DD-PBE0 on HSE06 geometries run on h-BN [P63/mmc, no. 194], (V_B–Si_B) defect complex, at the measured lattice, charge -1, spin 1/2, about C1 symmetry, nucleus: N with 3 B at 1.44 to 1.47 Å, 2.44 Å from the atom with the most spin finished: a_iso(¹⁴N) = 11.2 MHz, dipolar hyperfine coupling T of ¹⁴N (A∥ = A_iso + 2T) = 1.87 MHz, ¹⁴N quadrupole coupling constant e²qQ/h = -0.19 MHz, net spin within the atom's Voronoi cell = 0.029 electrons